Computed values

At the PBEsol level, Mg₄Ca₄Si₃Ge (space group I4mm) shows an energy relative to the composition-weighted average of CaMgGe and CaMgSi in their P4/nmm forms of 0.022 meV per atom.

At the PBEsol level, Ca2Mg2SiGe (space group Imma) shows an energy relative to the composition-weighted average of CaMgGe and CaMgSi in their P4/nmm forms of 0.026 meV per atom.